DFT (PBEsol) gives TiTa2NbC4 [P2/m] a density of states within about 0.4 eV of the Fermi level of 0.324 states/eV per atom.